Calculated properties

compound; space group; case; theory; n(0) (IPA); long-wavelength birefringence in the independent-particle approximation
LaDyTi2O5S2; I4mm; gap: HSE06, wavelength: 589, thickness: 500; r2SCAN with independent particles and HSE06's gap, at long wavelengths; 2.39; 0.024